Calculated properties

Task: estimate the PBEsol result for perovskite-phase SrTiO3 with Si occupying 1 of the Ti sites in 8 formula units (stress-free, space group R-3, pseudocubic axes a ≤ b ≤ c, single domain at 0 K and fixed strain) (remark: the same calculation in r2SCAN+rVV10 missed its lab check; omits the quantum motion that keeps real SrTiO3 non-polar).
Answer: effective k value along c over ±1 MV/cm 194, electric-field-induced polarisation in the c direction at 1 MV/cm 17.11 μC/cm2 and Wst (1 MV/cm, E ∥ c) 5.78 J/cm³

Q: What does ωB97M-V/SMD//B3LYP-D4 give for H3O⁺-assisted Ge–O cleavage by aqueous HF in Ge(OH)3-OSi(OH)3 (a cluster model of oxidized SiGe) (3 further explicit waters, etchant at 1 mol/L, its parts already together, an alternative to the lowest path found, associative path) (remark: this method missed its lab check)?
A: The activation free energy at 25 °C (largest rise from the reactants or any earlier minimum) is 33.3 kJ mol⁻¹.

Q: What does r2SCAN+rVV10 give for the reaction Cl(g) → Cl(surface) on Ir(111), with a quarter layer of O in fcc hollows (2×2), after adsorbing 3.9 Cl per nm² (1.02 nm² cell) (remark: this method missed its lab check)?
A: The mean differential reaction energy over the range from zero to this coverage is -3.04 eV.

Task: estimate the HSE06 result for Au on Al's site in wurtzite AlN (P63mc).
Answer: distance between Au and its nearest neighbor N in the +1 charge state 2.10 Å, off-center displacement of Au (charge state +1) 0.01 Å, distance between Au and its nearest neighbor N in the 0 charge state 2.10 Å, off-center displacement of Au (charge state 0) 0.11 Å, distance between Au and its nearest neighbor N in the -1 charge state 2.15 Å and off-center displacement of Au (charge state -1) 0.05 Å

Q: What does ωB97M-V//ωB97X-D3(BJ) give for gaseous Rh(OH) (name: hydroxorhodium) (remark: not checked against measurements; a ground state's spin is unsure; spin-contaminated)?
A: The adiabatic electron affinity EA_ad is 0.93 eV.

Q: What does transition-state theory on HSE06-D3(BJ)//r2SCAN+rVV10 with a CCSD(T) cluster correction give for the etch step (*O)Si(OH)3 + H2O(g) + NH3(g) → *OH + NH3(g) + Si(OH)4(g) (H2O breaking the last Si-O back bond, with NH3 as the proton's relay; once the site has reacted with 2 H2O) on (101) surface of α-cristobalite SiO2 with a single-silanol density of 4.9 nm⁻² (1.63 nm² cell) (remark: r2SCAN+rVV10 missed its lab check on barriers; the products lie above the transition state)?
A: The log₁₀[k(25 °C)/s⁻¹] for reaction from the adsorbed complex is -8.8, the log₁₀[k(250 °C)/s⁻¹] for reaction from the adsorbed complex is 0.0 and the log₁₀[k(600 °C)/s⁻¹] for reaction from the adsorbed complex is 4.7.

Task: estimate the r2SCAN result for P42/nmc tetragonal Hf0.5Zr0.5O2 containing 12.5% yttrium and 6.25% tungsten on the metal sites (stress-free, one quasi-random Hf13Zr13Y4W2O64 cell) (remark: not checked against measurements; the tetragonal cell is distorted, and is tetragonal only on average).
Answer: ε∞ (mean) 4.82

Q: What does r2SCAN-D4//ωB97X-D3(BJ) give for the gas-phase dissociation BEtCl → BCl + C2H5 (remark: not checked against measurements)?
A: The 0 K bond dissociation energy is 2.81 eV.

Q: What does r2SCAN+rVV10//rev-vdW-DF2 give for the conversion of adsorbed Ti(N(CH3)2)2Cl2 and AlI2 species into adsorbed Ti(N(CH3)2)2Cl and AlClI2 species on Al3Ti(110) with Al termination (remark: the same calculation in rev-vdW-DF2 missed its lab check; further bonds break past the saddle)?
A: The E_act vs. separately adsorbed reactants is 0.54 eV.

Q: What does PBE0-D3(BJ)//ωB97X-D3(BJ) give for gaseous ZnCl2(NMe3) (name: dichloro(trimethylamine)zinc) (remark: not checked against measurements)?
A: The vertical ionization energy is 9.74 eV, the AIE (cation is a loosely bound fragment complex) is 8.33 eV, the adiabatic electron affinity EA_ad is 0.48 eV and the vertical detachment energy of the anion is 1.65 eV.

Task: estimate the PBE0-D3(BJ)//ωB97X-D3(BJ) result for gaseous GeHI3 (name: triiodogermane) (remark: not checked against measurements).
Answer: adiabatic ionization energy (rearranged cation) 9.02 eV and adiabatic electron affinity EA_ad 2.20 eV

Task: estimate the PBEsol result for LaPt2Ge2 (P21/c) (r2SCAN structure, axes b < c < a).
Answer: ρλ (constant λ, from direction-averaged σ) 20.7 ×10⁻¹⁶ Ω m²

Q: What does optB88-vdW//r2SCAN+rVV10 give for the reaction [C5H6O2]H* + HfCp(NMe2)3 → [C5H6O2]Hf(C5H5)(NMe2)2* + HNMe2 (HfCp(NMe2)3 = (cyclopentadienyl)tris(dimethylamido)hafnium) at a full inhibitor layer of acetylacetone (enol) (bound by Hacac → C5H7O2* + ½ H2; 2.5 per nm²) on clean Ru(0001) surface (1.57 nm² cell) (remark: not checked against measurements)?
A: The ΔETS (vs. separated reactants) is -0.31 eV, the Ea from the adsorbed state is 0.90 eV, the reaction energy to the adsorbed products, relative to the separated reactants is -1.24 eV and the overall energy change of reaction from isolated reactants to isolated products is -0.74 eV.

Q: What does ωB97M-V//ωB97X-D3(BJ) give for gaseous BiF (name: bismuth monofluoride)?
A: The Bi 6p contribution to the orbital from which the electron is removed in vertical ionisation is 92 %, the F 2p contribution to the orbital from which the electron is removed in vertical ionisation is 6 % and the root-mean-square (RMS) radius of the orbital from which the electron is removed in vertical ionization is 1.7 Å.

Task: estimate the PBEsol result for Sr2TiO4 in the Ruddlesden-Popper structure ((001) film at +2% biaxial strain, space group Fmm2) (remark: not checked against measurements).
Answer: lowest Γ-point optical phonon frequency (28-atom cell, no LO-TO splitting) 27 cm^-1 and highest zone-centre optical phonon frequency in the 28-atom cell without LO-TO splitting 762 cm^-1

Q: What does LAK ΔSCF on r2SCAN geometries give for an In atom (with a share of the trapped electrons; neighbours O at 2.10, 2.11 and 2.16 Å; nearest metal Zn at 2.65 Å; 2.86 Å from the defect) at interstitial H (charge -1; as a hydroxyl; nearest metals In at 2.6 Å, In at 2.8 Å, Zn at 2.8 Å, In at 2.9 Å and Zn at 3.0 Å) in a-InGaZnO (In:Ga:Zn = 4:2:3) (remark: not checked against measurements; a learned potential made the glass; it may ionize in a larger cell; metals trap two of the electrons, and in HSE06 such forms are almost never as stable as charge +1; without the cell's charged background, about 0.2 eV higher per unit of positive charge)?
A: The In 3d core-level binding energy shift relative to the In average in the defect-free film is -0.89 eV.